{"compound": "Mg₂LaInSi", "space_group": "#107", "system": "(100) face, thickness t = 4.4 Å", "method": "r²SCAN", "mean distance to the nearest neighbour [Å]": 2.750, "distance between the film's outermost nuclei [Å]": 2.986, "shortest distance between two atoms [Å]": 2.656}
{"compound": "ordered Cd₀.₈Zn₀.₂Se", "space_group": "#160", "system": "(112̄0) face, thickness t = 6.3 Å", "method": "HSE", "mean distance to the nearest neighbour [Å]": 2.551, "distance between the film's outermost nuclei [Å]": 4.669, "shortest distance between two atoms [Å]": 2.396}
{"compound": "Ca₂Mg₃Ag", "space_group": "#194", "system": "(101̄0) face, thickness t = 15.8 Å", "method": "r²SCAN", "mean distance to the nearest neighbour [Å]": 3.126, "distance between the film's outermost nuclei [Å]": 14.17, "shortest distance between two atoms [Å]": 2.939}
{"compound": "LaAuAs", "space_group": "#194", "system": "(112̄0) face, thickness t = 4.4 Å", "method": "GGA-PBEsol", "mean distance to the nearest neighbour [Å]": 2.798, "distance between the film's outermost nuclei [Å]": 2.630, "shortest distance between two atoms [Å]": 2.656}
{"compound": "PdIn₂", "system": "(111)-oriented slab, approximately 7 Å thick, with Zn on the outermost In sites", "method": "GGA-PBEsol", "mean distance to the nearest neighbour [Å]": 2.631, "height between the outermost atoms [Å]": 3.877, "distance from a replaced site to the nearest atom of the rest of the film [Å]": 2.607}
{"compound": "MgCdS2", "space_group": "Cm", "system": "(010) surface, 10.2 Å film", "method": "HSE", "mean distance to the nearest neighbour [Å]": 2.433, "distance between the film's outermost nuclei [Å]": 8.505, "shortest distance between two atoms [Å]": 2.360}
{"compound": "double perovskite Ca₂FeReO₆", "system": "(010) face, thickness t = 8.3 Å", "method": "GGA-PBEsol", "remark": "doubtful", "mean distance to the nearest neighbour [Å]": 1.932, "distance between the film's outermost nuclei [Å]": 8.155, "shortest distance between two atoms [Å]": 1.729}
{"compound": "CaRh₂Si₂", "space_group": "#139", "system": "(100) face, thickness t = 8.1 Å", "method": "r²SCAN", "mean distance to the nearest neighbour [Å]": 2.494, "distance between the film's outermost nuclei [Å]": 6.218, "shortest distance between two atoms [Å]": 2.332}
{"compound": "Ta₃WC₃", "space_group": "#160", "system": "(112̄0) face, thickness t = 7.7 Å", "method": "r²SCAN", "mean distance to the nearest neighbour [Å]": 2.104, "distance between the film's outermost nuclei [Å]": 6.205, "shortest distance between two atoms [Å]": 2.015}
{"compound": "PtPd₅GeSi₂", "space_group": "#38", "system": "(010) face, thickness t = 5.6 Å", "method": "r²SCAN", "mean distance to the nearest neighbour [Å]": 2.388, "distance between the film's outermost nuclei [Å]": 4.125, "shortest distance between two atoms [Å]": 2.335}
{"compound": "Mn₄GeS₈", "space_group": "#216", "system": "(001) face, thickness t = 13.9 Å", "method": "r²SCAN", "mean distance to the nearest neighbour [Å]": 2.337, "distance between the film's outermost nuclei [Å]": 12.78, "shortest distance between two atoms [Å]": 2.275}
{"compound": "Bi2Sb2Te3", "space_group": "R-3m", "system": "(11-20) surface, 4.4 Å film", "method": "r²SCAN", "mean distance to the nearest neighbour [Å]": 2.899, "distance between the film's outermost nuclei [Å]": 2.437, "shortest distance between two atoms [Å]": 2.854}
{"compound": "NbNiGe", "space_group": "#139", "system": "(001) face, thickness t = 6.4 Å", "method": "r²SCAN", "mean distance to the nearest neighbour [Å]": 2.571, "distance between the film's outermost nuclei [Å]": 3.969, "shortest distance between two atoms [Å]": 2.570}
{"compound": "ZnVO₃", "space_group": "#62", "system": "(001) face, thickness t = 10.1 Å", "method": "r²SCAN", "mean distance to the nearest neighbour [Å]": 1.865, "distance between the film's outermost nuclei [Å]": 9.314, "shortest distance between two atoms [Å]": 1.668}
{"compound": "Nb4WSi3", "space_group": "I4/mcm", "system": "(100) surface, 9.9 Å film", "method": "r²SCAN", "mean distance to the nearest neighbour [Å]": 2.581, "distance between the film's outermost nuclei [Å]": 9.055, "shortest distance between two atoms [Å]": 2.528}
{"compound": "Ag₃ZnIn₈", "system": "(111)-oriented slab, approximately 11 Å thick, with Sn on the outermost In sites", "method": "GGA-PBEsol", "mean distance to the nearest neighbour [Å]": 2.813, "height between the outermost atoms [Å]": 9.394, "distance from a replaced site to the nearest atom of the rest of the film [Å]": 2.750}
{"compound": "Mg₃Se₂Te", "space_group": "#9", "system": "(010) face, thickness t = 6.5 Å", "method": "HSE", "mean distance to the nearest neighbour [Å]": 2.554, "distance between the film's outermost nuclei [Å]": 4.898, "shortest distance between two atoms [Å]": 2.494}
{"compound": "CoAs₂O₆", "space_group": "#162", "system": "(101̄1) face, thickness t = 9.1 Å", "method": "HSE", "remark": "not the ground state", "mean distance to the nearest neighbour [Å]": 1.811, "distance between the film's outermost nuclei [Å]": 8.222, "shortest distance between two atoms [Å]": 1.683}
{"compound": "MgAg₂Cu", "system": "(110)-oriented slab, approximately 11 Å thick, with Cd on the outermost Ag sites", "method": "GGA-PBEsol", "mean distance to the nearest neighbour [Å]": 2.691, "height between the outermost atoms [Å]": 9.411, "distance from a replaced site to the nearest atom of the rest of the film [Å]": 2.694}
{"compound": "zirconium ditelluride", "space_group": "#12", "system": "(100) face, thickness t = 9.5 Å", "method": "GGA-PBEsol", "mean distance to the nearest neighbour [Å]": 2.898, "distance between the film's outermost nuclei [Å]": 7.651, "shortest distance between two atoms [Å]": 2.804}
{"compound": "CrCo₅", "system": "(100)-oriented slab, slab thickness ca. 7 Å, Miller indices {110} in the underlying cubic lattice, Mn substitution at the outermost Co positions", "method": "GGA-PBEsol", "remark": "doubtful", "mean distance to the nearest neighbour [Å]": 2.435, "height between the outermost atoms [Å]": 6.241, "distance from a replaced site to the nearest atom of the rest of the film [Å]": 2.464}
{"compound": "Cu₈Sb", "system": "(110)-oriented slab, approximately 11 Å thick, with Ag on the outermost Cu sites", "method": "GGA-PBEsol", "mean distance to the nearest neighbour [Å]": 2.570, "height between the outermost atoms [Å]": 11.36, "distance from a replaced site to the nearest atom of the rest of the film [Å]": 2.749}
{"compound": "PtNi₃", "space_group": "#139", "system": "(100) face, thickness t = 3.6 Å", "method": "r²SCAN", "mean distance to the nearest neighbour [Å]": 2.429, "distance between the film's outermost nuclei [Å]": 2.075, "shortest distance between two atoms [Å]": 2.406}
{"compound": "BaSiSe3", "space_group": "C2/m", "system": "(001) surface, 16.0 Å film", "method": "HSE", "mean distance to the nearest neighbour [Å]": 2.456, "distance between the film's outermost nuclei [Å]": 13.59, "shortest distance between two atoms [Å]": 2.204}
{"compound": "Hf₃PtCu₂Zn₃", "space_group": "#189", "system": "(101̄0) face, thickness t = 5.9 Å", "method": "r²SCAN", "mean distance to the nearest neighbour [Å]": 2.543, "distance between the film's outermost nuclei [Å]": 4.482, "shortest distance between two atoms [Å]": 2.462}
{"compound": "ZrTi₂Pt₃Si₃", "space_group": "#156", "system": "(112̄0) face, thickness t = 4.2 Å", "method": "r²SCAN", "mean distance to the nearest neighbour [Å]": 2.426, "distance between the film's outermost nuclei [Å]": 2.508, "shortest distance between two atoms [Å]": 2.342}
{"compound": "Ir₂Ni", "space_group": "#62", "system": "(001) face, thickness t = 3.9 Å", "method": "r²SCAN", "mean distance to the nearest neighbour [Å]": 2.498, "distance between the film's outermost nuclei [Å]": 2.452, "shortest distance between two atoms [Å]": 2.447}
{"compound": "Rh₃Co₇", "space_group": "#38", "system": "(110) face, thickness t = 7.8 Å", "method": "GGA-PBEsol", "mean distance to the nearest neighbour [Å]": 2.403, "distance between the film's outermost nuclei [Å]": 7.262, "shortest distance between two atoms [Å]": 2.297}
{"compound": "IrAl3", "space_group": "Cmcm", "system": "(001) surface, 4.2 Å film", "method": "r²SCAN", "mean distance to the nearest neighbour [Å]": 2.513, "distance between the film's outermost nuclei [Å]": 3.647, "shortest distance between two atoms [Å]": 2.511}
{"compound": "InSeO₃F", "space_group": "#11", "system": "(010) face, thickness t = 10.2 Å", "method": "HSE", "mean distance to the nearest neighbour [Å]": 1.839, "distance between the film's outermost nuclei [Å]": 9.184, "shortest distance between two atoms [Å]": 1.660}
{"compound": "Ti₂CrCo", "space_group": "#225", "system": "(110) face, thickness t = 8.4 Å", "method": "GGA-PBEsol", "mean distance to the nearest neighbour [Å]": 2.487, "distance between the film's outermost nuclei [Å]": 6.318, "shortest distance between two atoms [Å]": 2.415}
{"compound": "Hf4Se5Te3", "space_group": "Pm", "system": "sheet, 1 layer", "method": "r²SCAN+D3(BJ)", "mean distance to the nearest neighbour [Å]": 2.720, "height between the outermost atoms [Å]": 3.671, "lattice constant a [Å]": 6.648, "lattice constant b [Å]": 7.691}